Computed values

C (Fd-3m), B on C's site next to Sn on C's site, charge +1, atom: C with 1 B at 1.53 Å, 3 C at 1.54 to 1.59 Å and 1 Sn at 2.48 Å, 1.5 Å from the defect by PBEsol ΔSCF on r2SCAN geometries (remark: such values missed their lab check; one k-point can split like atoms by about 0.3 eV) => C 1s core-level binding energy shift from the defect-free crystal 0.59 eV
LiF (100), ligand transfer F* + HCOOH → HCOO* + HF, which hands HCOO to a top Li atom (originally bonded to 5 F), 1.18 nm² cell by RPBE//r2SCAN+rVV10 (remark: r2SCAN+rVV10 missed its lab check on barriers; a lower path may exist; no saddle was found; the ligand ends on another atom) => forward activation barrier starting from the adsorbed reactant 1.03 eV
gaseous GaMe(O2CH), name: (formato)(methyl)gallium by binary-encounter-Bethe (BEB) theory on G0W0 levels//ωB97X-D3(BJ) (remark: not checked against measurements) => electron-impact total ionization cross section (TICS) at 8 eV 0.00188 Å², electron-impact total ionization cross section (TICS) at 10 eV 0.241 Å², electron-impact total ionization cross section (TICS) at 12 eV 0.565 Å², electron-impact total ionization cross section (TICS) at 15 eV 1.54 Å², electron-impact total ionization cross section (TICS) at 20 eV 3.84 Å², electron-impact total ionization cross section (TICS) at 30 eV 7.30 Å²
uncovered (111) face of aluminum, C atom (in CH3; bonded to 3 H, and to Al of the surface) of the adsorbed product of the step GaMe3 → GaMe2* + Me*, coverage 0.91 per nm² by RPBE ΔSCF on r2SCAN+rVV10 geometries (remark: not checked against measurements; the product may have lower forms) => ΔBE(C 1s) vs. C bonded to 3 H and Ga in GaMe3(g) (adsorbate-free surface work function added) -2.45 eV
4H-silicon carbide, B–Cl complex (B_C–Cl_C), 4H polytype, charge 0, on the C site with 4 Si at 1.88 to 1.90 Å and the C site with 4 Si at 1.89 Å, atom: Si with 2 C at 1.83 to 1.84 Å, 1 B at 1.85 Å and 1 Cl at 2.30 Å, 1.9 Å from the defect by r2SCAN ΔSCF (remark: such values missed their lab check; the frozen core may make Si's shifts 10 to 20% too large) => Si 2p BE shift due to initial-state effects, relative to the same lattice site in the pristine bulk 0.20 eV
a-InGaZnO (In:Ga:Zn = 1:4:1), nearest metal to an H on metal at an O vacancy holding two H (charge 0) by LAK on r2SCAN geometries (remark: such values missed their lab check; a learned potential made the glass; some sites include a lasting rearrangement of the glass) => ⁷¹Ga nuclear quadrupole coupling constant C_Q (mean absolute value, 11 sites with Ga in that position) 22.9 MHz, smallest magnitude of the ⁷¹Ga quadrupole coupling constant C_Q over 11 sites where the metal is Ga 17.0 MHz, ⁷¹Ga nuclear quadrupole coupling constant C_Q (largest absolute value, 11 sites with Ga in that position) 28.7 MHz, standard deviation (1σ) of the magnitude of the ⁷¹Ga quadrupolar coupling constant C_Q over 11 sites where that atom is Ga 4.3 MHz
additional cobalt atom in the amorphous Zn2SiO4 matrix, Fermi level at mid-gap by r2SCAN meta-GGA (remark: not checked against measurements; a learned potential made the glass) => charge state with the lowest formation energy 2 e
OH-covered β-Ga2O3(010) (terminal hydroxyl density 5.8 nm⁻², bridging hydroxyl density 5.8 nm⁻²), S atom (in CH3O3S; bonded to 3 O and C; accepting an H bond from O) of the adsorbed product of the step OH* + MeSO3H → O3SMe* + H2O, coverage 0.73 per nm² by r2SCAN ΔSCF on r2SCAN+rVV10 geometries (remark: its lab check passed, but had no case like this; the product may have lower forms) => S 2p3/2 core-level binding energy (CLBE, from the surface's pre-adsorption vacuum level, aligned to one measured peak) 173.44 eV
(2×1) Si(100) with F on every dimer atom, one each, etch step Cl(g) → Cl (on the site's own Si), with the surface's Si-Si parted (the first reaction of Cl• near the Si-Si dimer bond of (*Si)2(*SiF)SiF), 1.18 nm² cell by r2SCAN+rVV10 (remark: this method missed its lab check on barriers; another bond may react more easily; no saddle was found; semilocal DFT tends to lower or remove radicals' barriers; the path was followed in a higher electronic state) => ΔE‡ relative to the initial state 0.00 eV
zinc-blende AlAs (F-43m), Zn migration by the vacancy mechanism, path: the lowest for long-range travel, on Al's site, paired with a vacancy of Al, charge -4 by r2SCAN meta-GGA (remark: the pair may not be bound; a rival form or path lies close; not checked against measurements) => pressure derivative of the migration barrier, dE_m/dP -1.0 Å^3, minimum ∂Em/∂ε_biax over orientations, (001) plane, tensile strain positive -40 meV/%, dE_m/dε for in-plane biaxial strain, (001) plane (ε > 0 in tension, max. over orientations) 93 meV/%, minimum strain derivative of the migration barrier over orientations, uniaxial stress along [110] (tensile strain positive) -24 meV/%, largest (most positive) strain coefficient of the migration energy among orientations, under uniaxial tension along [110] 57 meV/%
rutile SnO2 (P42/mnm), Ga on Sn's site next to Sb on Sn's site, charge +1, spin 1/2, about Cs symmetry, nucleus: Sn with 6 O at 2.07 Å, 4.66 Å from the atom with the most spin by HSE06 hybrid DFT => spin density integrated over the atom's Voronoi cell -0.001 electrons
borosilicate glass B-O scission by HF (aqueous, cluster model B(OH)2-OSi(OH)3), 2 further explicit waters, etchant at 1 mol/L, associative path by r2SCAN-D4/SMD//B3LYP-D4 (remark: this method missed its lab check; in ωB97M-V/SMD it lies below a neighboring minimum, so is no barrier from that side) => Gibbs free energy of the second transition state (H transfer) relative to the separated reactants at 25 °C 24.3 kJ/mol
alpha-alumina, Ca–vacancy complex (Ca_Al–v_Al), charge -2 by r2SCAN meta-GGA (remark: such values missed their lab check) => initial-state chemical shift of the oxygen 1s binding energy for one atom 4.3 Å from the centre of the defect, referenced to the perfect lattice -1.90 eV, initial-state chemical shift of the oxygen 1s binding energy for one atom 4.5 Å from the centre of the defect, referenced to the perfect lattice -1.88 eV, initial-state chemical shift of the oxygen 1s binding energy for one atom 4.6 Å from the centre of the defect, referenced to the perfect lattice -1.39 eV
amorphous Ga-Zn oxide (Ga:Zn = 5:1), O atom (bonded to 3 Ga; 2.77 Å from the defect) at an O vacancy holding one H (charge -1; as H on metal; the missing O was bonded to 3 Ga and 1 Zn; nearest metals Ga at 1.6 Å, Ga at 1.7 Å, Ga at 2.3 Å, Zn at 2.6 Å and Ga at 3.4 Å) by r2SCAN meta-GGA (remark: such values missed their lab check; a learned potential made the glass; metals trap two of the electrons) => ¹⁷O quadrupole coupling C_Q (eQV_zz/h) 6.10 MHz, electric-field-gradient (EFG) asymmetry η 0.40
amorphous Ga-Zn mixed oxide with a molar Ga-to-Zn ratio of 1:2, Zn atom (neighbours O at 1.85, 1.90 and 1.95 Å; nearest metal Zn at 2.87 Å; 2.6 Å from the defect) at an O vacancy (charge +2; the missing O was bonded to 2 Ga and 2 Zn; nearest metals Zn at 2.1 Å, Ga at 2.2 Å, Ga at 2.5 Å, Zn at 2.6 Å and Zn at 3.1 Å) by r2SCAN meta-GGA (remark: not checked against measurements; a learned potential made the glass; includes a lasting rearrangement of the glass; without the cell's charged background, about 0.2 eV higher per unit of positive charge; with the core hole its sign may differ) => initial-state Zn 1s core-level binding energy shift relative to the Zn average in the defect-free film 0.81 eV, initial-state Zn 1s core-level shift (CLS) from the same atom's binding energy in the pristine structure 0.75 eV
Langmuir–Hinshelwood step cyclo[CCH2CH2CHCCH2CHCH](a) + O(a) → cyclo[CCH2CHCHCCH2CHCH](a) + OH(a) over Rh(100) by optB88-vdW//rev-vdW-DF2 (remark: not checked against measurements) => ΔE of reaction with adsorbates at infinite separation -0.21 eV
cation–anion codoped Pca2₁ ZrO2 (La on 3.12% of cation sites, H on 1.56% of anion sites), stress-free, one quasi-random Zr31LaO63H cell by r2SCAN+rVV10 => ECN(La) 7.0, mean bond length around La 2.366 Å, ECN(Zr) 6.7, mean bond length around Zr 2.146 Å, ECN(O) 3.4, mean bond length around O 2.148 Å
MgZn7Se8 (F-43m), Ge on Mg's site, an ordered alloy by r2SCAN meta-GGA => number of unpaired electrons in the +2 charge state 0.0, number of unpaired electrons in the +1 charge state 1, number of unpaired electrons in the 0 charge state 0.0, μ_Ge in the PAW sphere at defect charge state q = +1 0.17 Bohr magnetons
TiN (Fm-3m), ordered alloy with Cl on 1 of 8 N sites, neutral Ti8N7Cl cell of symmetry Fm-3m, in tension along [100], other stresses relaxed by r2SCAN meta-GGA => interatomic distance of the most elongated Ti-Cl neighbor pair at 12.5% strain in tension 2.740 Å, interatomic distance of the most elongated Ti-Cl neighbor pair at 15% strain in tension 2.820 Å, interatomic distance of the most elongated Ti-Cl neighbor pair at 17.5% strain in tension 2.896 Å, interatomic distance of the most elongated Ti-Cl neighbor pair at 20% strain in tension 2.977 Å, interatomic distance of the most elongated Ti-Cl neighbor pair at 22.5% strain in tension 3.043 Å
polar orthorhombic (Pca21) HfO2 with Sc on 6.25% of the cation sites and compensating vacancies on 1.56% of the O sites, clamped to the polar phase's (111) plane at +2% biaxial strain, in its own lowest orientation, one quasi-random Hf30Sc2O63 cell by DFT (PBEsol) (remark: not checked against measurements) => relative energy with respect to the ferroelectric Pca2_1 film 0.0 meV per formula unit
amorphous HfO2 with 6.7 OH per nm², then modified (added HF: 0.8 per nm²), recoil ejection of F from the surface, kick along the outward normal to the F atom, which has 1 F-Hf bond to the surface and lies 0.48 Å below the highest atom, 1.19 nm² cell at 0 K, one trajectory after a recoil of 8.904 eV by r2SCAN molecular dynamics (remark: the fragment may still share charge with the slab where its flight was stopped; a learned potential made the glass) => ΔPE at 48.78 fs 5.12 eV, ΔPE at 57.78 fs 5.40 eV
regular Si-Si bond + 2 H, near the SiO2/Si0.75Ge0.25(001) interface (Si0.75Ge0.25 strained to Si), 1.5 Å into the Si0.75Ge0.25 from interface 1 by HSE06 hybrid DFT (remark: one site in one model; includes a wider rearrangement of the stack; its depth differs with its charge; not checked against measurements) => binding energy (positive if bound) relative to 2 separate atoms of interstitial H 8.3 Å into the Si0.75Ge0.25 (Fermi level at the VBM of Si0.75Ge0.25) 1.58 eV, binding energy (positive if bound) relative to 2 separate atoms of interstitial H 8.3 Å into the Si0.75Ge0.25 (Fermi level at mid-gap of Si0.75Ge0.25) 2.49 eV, binding energy (positive if bound) relative to 2 separate atoms of interstitial H 8.3 Å into the Si0.75Ge0.25 (Fermi level at the CBM of Si0.75Ge0.25) 1.57 eV
a-InGaZnO (In:Ga:Zn = 2:3:1), Ga atom (bonded to 5 O; 3.81 Å from the defect) at interstitial H (charge -1; as a hydroxyl; nearest metals In at 2.6 Å, Ga at 2.8 Å, In at 2.9 Å, Ga at 3.0 Å and In at 3.1 Å) by LAK on r2SCAN geometries (remark: such values missed their lab check; a learned potential made the glass; metals trap two of the electrons, and in HSE06 such forms are almost never as stable as charge +1; includes a lasting rearrangement of the glass) => ⁷¹Ga quadrupolar coupling constant C_Q 9.6 MHz
clean Au(111) single-crystal surface, ordered monolayer of the sulfonic acid C8H18O3S (R-SO3H → RSO3* + ½ H2, R = octyl), 4.58 molecules per nm², 1 per cell by BEEF-vdW on rev-vdW-DF2 geometries (remark: this kind of calculation missed its lab check; such changes were mostly too negative; without the herringbone reconstruction) => work-function modification Δϕ due to the coating -1.24 eV
cyclo[CH2CHCHCHCHCHCHCH] adsorbed on the mixed Al/Cu termination of η2-CuAl(001), axes labelled b < c < a by r2SCAN+rVV10//rev-vdW-DF2 (remark: the same calculation in rev-vdW-DF2 missed its lab check) => formation energy with CH4(g) and H2(g) as reference states 9.13 eV
Ru(EtCp)2 adsorbed on Al-terminated RuAl(100) precovered with 6.2 CH3 per nm², 1.61 nm² cell by rev-vdW-DF2 (remark: this method missed its lab check on clean surfaces; it binds differently on the clean surface) => adsorption energy penalty vs. the clean surface (positive = weaker binding) -0.03 eV
c-boron nitride, Fe at the B position (Fe_B), charge -1, spin 2, about D2d symmetry, nucleus: N with 3 B at 1.50 to 1.51 Å and 1 Fe at 1.84 Å, 1.84 Å from the atom with the most spin, mean of 4 alike by HSE06 hybrid DFT => ¹⁴N HFC principal value Aii (lowest in magnitude) -0.56 MHz, intermediate-magnitude principal value of the ¹⁴N hyperfine tensor -0.92 MHz, largest-magnitude principal component of the nitrogen-14 hyperfine interaction 2.52 MHz, part of the ¹⁴N hyperfine constant a_iso due to core-electron spin polarization -0.98 MHz
an extra Rh atom in amorphous Si4O5N2, charge -1, mean over cells' lowest sites by r2SCAN meta-GGA (remark: a learned potential made the glass) => net Bader charge of Rh -0.43 e, spin moment of the whole cell (N↑ − N↓) 0.0 Bohr magnetons
perovskite-type BaZrO3 with 1 Ca on the Zr sublattice and 1 vacancy on the O sublattice per 8 formula units, lowest arrangement found, stress-free, space group Pm, pseudocubic axes a ≤ b ≤ c by r2SCAN+rVV10 (remark: this method missed its lab check; the cell is polar, so this may be a frozen ferroelectric's response) => ω_soft (E ∥ a) 103 1/cm, wavenumber of the soft transverse optical phonon polarised along b 127 1/cm, soft-mode frequency ωs in the c direction 132 1/cm, soft-mode share of the a-axis lattice permittivity 0.18, fraction of the b-axis ionic permittivity due to the soft mode 0.14, soft-mode fraction of the ionic dielectric tensor component ε_ion,cc 0.20
a-SiO2 with 1.4 free OH/nm², reaction Si* + CH3SH(g) → Si(SCH3)* + H* (on O) at a top Si atom (originally bonded to 4 O), 1.45 nm² cell by RPBE//r2SCAN+rVV10 (remark: not checked against measurements; a state may be metastable; another Si also takes a fifth neighbour, which the equation doesn't show; one patch of a glass that a learned potential made; the site is in a strained three-membered ring; the surface is metastable, as it has a lower form) => reaction energy ΔE for taking up the ligand -0.26 eV
gas-phase reaction of Ru(CH2CHCH2)2(COD) and AlCl3 yielding Ru(CH2CHCH2)(COD)Cl and Al(CH2CHCH2)Cl2, cod: 1,5-cyclooctadiene by ωB97M-V//ωB97X-D3(BJ) (remark: not checked against measurements) => 298 K enthalpy of the transition structure for elementary step 1 of 2 on the singlet PES relative to infinitely separated reactants 10.3 kJ/mol
BaF2 (barium fluoride) (Fm-3m, no. 225), fluorite-type structure, in shear on (001) along [100], other stresses relaxed by HSE06 on r2SCAN geometries (remark: past the first instability in r2SCAN; on a coarse k-mesh that may miss the band edges) => Eg at the highest stress reached with r2SCAN 8.07 eV